First-principles data

Task: estimate the r2SCAN meta-GGA result for NiPtAuZn (P4/mmm) (2 + 2 superlattice).
Answer: ρ 15.11 g/cm^3, average distance from each atom to its closest neighbor 2.668 Å, a-axis lattice constant 3.944 Å, cell length c 14.59 Å, average distance from Au to its 12 nearest neighbors 2.751 Å and average distance from Pt to its 12 nearest neighbors 2.690 Å

Q: What does HSE06 hybrid DFT give for Ga₃P₂As (I-4m2)?
A: The ρ is 4.529 g/cm^3, the average distance from each atom to its closest neighbor is 2.386 Å, the a-axis lattice constant is 3.911 Å, the cell length c is 16.59 Å and the average distance from Ga to its 4 nearest neighbors is 2.395 Å.

As measured, InCl (phase not stated) has a density of 4.19 g/cm³ (cubic).
Task: estimate the DFT (PBEsol) result for InCl (Fm-3m).
Answer: ρ 4.047 g/cm^3, average distance from each atom to its closest neighbor 3.136 Å, a-axis lattice constant 6.271 Å and average distance from Cl to its 6 nearest neighbors 3.136 Å

Q: What does r2SCAN meta-GGA give for Sc2Ag2Cu2InGa (P-4m2) (3 + 3 superlattice)?
A: The ρ is 7.591 g/cm^3, the average distance from each atom to its closest neighbor is 2.784 Å, the a-axis lattice constant is 4.562 Å, the cell length c is 19.47 Å, the average distance from In to its 8 nearest neighbors is 2.842 Å and the average distance from Ga to its 8 nearest neighbors is 2.757 Å.

Task: estimate the r2SCAN meta-GGA result for AgCdY₂ (Fm-3m).
Answer: ρ 6.606 g/cm^3, average distance from each atom to its closest neighbor 3.191 Å, a-axis lattice constant 7.370 Å and average distance from Cd to its 8 nearest neighbors 3.191 Å

Task: estimate the HSE06 hybrid DFT result for LaBrClI (Pm) (3 + 3 superlattice).
Answer: ρ 4.880 g/cm^3, average distance from each atom to its closest neighbor 3.071 Å, a-axis lattice constant 7.742 Å, cell parameter along the b axis 13.58 Å, cell length c 8.215 Å and angle β between the conventional lattice vectors a and c 115.7 degrees

Task: estimate the r2SCAN meta-GGA result for Ti6HfAl (P-3m1) (2 + 2 superlattice).
Answer: ρ 5.799 g/cm^3, average distance from each atom to its closest neighbor 2.849 Å, a-axis lattice constant 5.890 Å, cell length c 9.391 Å, average distance from Al to its 12 nearest neighbors 2.902 Å and average distance from Hf to its 12 nearest neighbors 2.946 Å

Task: estimate the r2SCAN meta-GGA result for SnPtSrSiGe (P4mm) (2 + 2 superlattice).
Answer: ρ 7.701 g/cm^3, average distance from each atom to its closest neighbor 2.679 Å, a-axis lattice constant 4.526 Å, cell length c 21.14 Å, average distance from Sn to its 4 nearest neighbors 2.789 Å and average distance from Si to its 4 nearest neighbors 2.559 Å

Q: What does r2SCAN meta-GGA give for YLaN₂ (P4/mmm) (3 + 3 superlattice)?
A: The ρ is 6.342 g/cm^3, the average distance from each atom to its closest neighbor is 2.456 Å, the a-axis lattice constant is 3.613 Å, the cell length c is 15.39 Å, the average distance from La to its 6 nearest neighbors is 2.609 Å and the average distance from Y to its 6 nearest neighbors is 2.509 Å.

Q: What does r2SCAN meta-GGA give for InAlPd₆ (R-3m) (2 + 2 superlattice)?
A: The ρ is 10.61 g/cm^3, the average distance from each atom to its closest neighbor is 2.730 Å, the a-axis lattice constant is 5.577 Å, the cell length c is 27.20 Å, the average distance from In to its 12 nearest neighbors is 2.812 Å and the average distance from Al to its 12 nearest neighbors is 2.757 Å.

Task: estimate the r2SCAN meta-GGA result for PbSnZr₆ (P-3m1) (2 + 2 superlattice).
Answer: ρ 8.019 g/cm^3, average distance from each atom to its closest neighbor 3.156 Å, a-axis lattice constant 6.334 Å, cell length c 10.41 Å, average distance from Sn to its 12 nearest neighbors 3.163 Å and average distance from Pb to its 12 nearest neighbors 3.181 Å

Q: What does r2SCAN meta-GGA give for CoNb₂ (I4/mcm)?
A: The ρ is 8.801 g/cm^3, the average distance from each atom to its closest neighbor is 2.569 Å, the a-axis lattice constant is 6.079 Å, the cell length c is 4.999 Å and the average distance from Nb to its 15 nearest neighbors is 2.976 Å.

Q: What does r2SCAN meta-GGA give for W₂Ta (Fd-3m)?
A: The ρ is 17.52 g/cm^3, the average distance from each atom to its closest neighbor is 2.791 Å, the a-axis lattice constant is 7.464 Å and the average distance from W to its 6 nearest neighbors is 2.639 Å.

Task: estimate the r2SCAN meta-GGA result for Zr2PdPtCu2In2 (P-4m2) (1 + 1 superlattice).
Answer: ρ 10.09 g/cm^3, average distance from each atom to its closest neighbor 2.802 Å, a-axis lattice constant 4.575 Å, cell length c 6.607 Å, average distance from Pd to its 8 nearest neighbors 2.819 Å and average distance from Pt to its 8 nearest neighbors 2.824 Å

Q: What does r2SCAN meta-GGA give for CuAuNiSn2 (P3m1)?
A: The ρ is 10.51 g/cm^3, the average distance from each atom to its closest neighbor is 2.631 Å, the a-axis lattice constant is 4.334 Å, the cell length c is 5.407 Å and the average distance from Cu to its 11 nearest neighbors is 2.751 Å.

Task: estimate the r2SCAN meta-GGA result for Fe3CuBi2Sb2Te4 (Pm) (1 + 1 superlattice) (remark: not the ground state).
Answer: ρ 6.362 g/cm^3, average distance from each atom to its closest neighbor 2.590 Å, a-axis lattice constant 6.269 Å, cell parameter along the b axis 4.395 Å, cell length c 13.29 Å and angle β between the conventional lattice vectors a and c 90.11 degrees

Task: estimate the r2SCAN meta-GGA result for Cu₃Zn₃Au₂ (Pmmm) (1 + 1 superlattice).
Answer: ρ 11.69 g/cm^3, average distance from each atom to its closest neighbor 2.650 Å, a-axis lattice constant 3.668 Å, cell parameter along the b axis 3.892 Å, cell length c 7.767 Å and average distance from Cu to its 12 nearest neighbors 2.693 Å

Q: What does r2SCAN meta-GGA give for GaLaTeSe (Pm) (2 + 2 superlattice)?
A: The ρ is 6.266 g/cm^3, the average distance from each atom to its closest neighbor is 2.831 Å, the a-axis lattice constant is 6.142 Å, the cell parameter along the b axis is 4.420 Å, the cell length c is 8.106 Å and the angle β between the conventional lattice vectors a and c is 90.45 degrees.

Q: What does r2SCAN meta-GGA give for NbMoCN (P-3m1) (2 + 2 superlattice)?
A: The ρ is 8.286 g/cm^3, the average distance from each atom to its closest neighbor is 2.211 Å, the a-axis lattice constant is 2.947 Å, the cell length c is 11.45 Å, the average distance from N to its 6 nearest neighbors is 2.221 Å and the average distance from C to its 6 nearest neighbors is 2.226 Å.

Q: What does r2SCAN meta-GGA give for Pt4Ag2InGa (P4/mmm) (2 + 2 superlattice)?
A: The ρ is 15.18 g/cm^3, the average distance from each atom to its closest neighbor is 2.748 Å, the a-axis lattice constant is 2.944 Å, the cell length c is 29.79 Å, the average distance from Ga to its 12 nearest neighbors is 2.720 Å and the average distance from In to its 12 nearest neighbors is 2.848 Å.

Q: What does r2SCAN meta-GGA give for Cu₂ScZrSi₂ (P2₁/m) (1 + 1 superlattice)?
A: The ρ is 5.702 g/cm^3, the average distance from each atom to its closest neighbor is 2.508 Å, the a-axis lattice constant is 6.521 Å, the cell parameter along the b axis is 3.959 Å, the cell length c is 7.206 Å and the angle β between the conventional lattice vectors a and c is 90.19 degrees.

Q: What does r2SCAN meta-GGA give for Pb3SnO (Pm-3m)?
A: The ρ is 9.774 g/cm^3, the average distance from each atom to its closest neighbor is 2.732 Å, the a-axis lattice constant is 5.046 Å and the average distance from Pb to its 2 nearest neighbors is 2.523 Å.

Q: What does HSE06 hybrid DFT give for SrNa₂SeS (P3m1) (1 + 1 superlattice)?
A: The ρ is 3.098 g/cm^3, the average distance from each atom to its closest neighbor is 2.868 Å, the a-axis lattice constant is 4.526 Å, the cell length c is 7.392 Å, the average distance from Se to its 7 nearest neighbors is 2.994 Å and the average distance from S to its 7 nearest neighbors is 2.931 Å.

Q: What does r2SCAN meta-GGA give for GeScBiS₂Te₂ (Imm2) (3 + 3 superlattice)?
A: The ρ is 5.462 g/cm^3, the average distance from each atom to its closest neighbor is 2.612 Å, the a-axis lattice constant is 5.607 Å, the cell parameter along the b axis is 5.991 Å, the cell length c is 35.08 Å and the average distance from Sc to its 6 nearest neighbors is 2.844 Å.

Q: What does r2SCAN meta-GGA give for V₂GaInO₈ (P-1) (2 + 2 superlattice)?
A: The ρ is 5.482 g/cm^3, the average distance from each atom to its closest neighbor is 1.820 Å, the a-axis lattice constant is 4.611 Å, the cell parameter along the b axis is 5.605 Å, the cell length c is 9.749 Å and the average distance from In to its 6 nearest neighbors is 2.169 Å.

Task: estimate the DFT (PBEsol) result for Cu₄ScGd (Pmna) (2 + 2 superlattice).
Answer: ρ 7.807 g/cm^3, average distance from each atom to its closest neighbor 2.538 Å, a-axis lattice constant 6.475 Å, cell parameter along the b axis 8.401 Å, cell length c 7.138 Å and average distance from Gd to its 16 nearest neighbors 3.085 Å

Task: estimate the r2SCAN meta-GGA result for Ru2SiGe (Fm-3m) (1 + 1 superlattice).
Answer: ρ 9.659 g/cm^3, average distance from each atom to its closest neighbor 2.567 Å, a-axis lattice constant 5.927 Å, average distance from Si to its 8 nearest neighbors 2.567 Å and average distance from Ge to its 8 nearest neighbors 2.567 Å

Task: estimate the r2SCAN meta-GGA result for Co₂IrNb (Ama2).
Answer: ρ 12.65 g/cm^3, average distance from each atom to its closest neighbor 2.550 Å, a-axis lattice constant 4.312 Å, cell parameter along the b axis 9.279 Å, cell length c 5.288 Å and average distance from Nb to its 12 nearest neighbors 2.672 Å

Q: What does r²SCAN+D3(BJ) give for SnTiSe₂S₂ (Cm) (1 + 1 superlattice)?
A: The ρ is 4.683 g/cm^3, the average distance from each atom to its closest neighbor is 2.512 Å, the a-axis lattice constant is 13.56 Å, the cell parameter along the b axis is 3.585 Å, the cell length c is 6.410 Å and the angle β between the conventional lattice vectors a and c is 117.9 degrees.

Q: What does DFT (PBEsol) give for ScAu (Pmma)?
A: The ρ is 10.63 g/cm^3, the average distance from each atom to its closest neighbor is 2.858 Å, the a-axis lattice constant is 4.725 Å, the cell parameter along the b axis is 3.322 Å, the cell length c is 4.813 Å and the average distance from Sc to its 12 nearest neighbors is 3.039 Å.

Q: What does r²SCAN+D3(BJ) give for SnTiZr₂S₂Se₆ (Cm) (1 + 1 superlattice)?
A: The ρ is 5.036 g/cm^3, the average distance from each atom to its closest neighbor is 2.577 Å, the a-axis lattice constant is 13.82 Å, the cell parameter along the b axis is 3.703 Å, the cell length c is 12.87 Å and the angle β between the conventional lattice vectors a and c is 117.4 degrees.

Q: What does r2SCAN meta-GGA give for Ti3Ni (Pm-3n)?
A: The ρ is 5.638 g/cm^3, the average distance from each atom to its closest neighbor is 2.533 Å, the a-axis lattice constant is 4.921 Å and the average distance from Ni to its 12 nearest neighbors is 2.751 Å.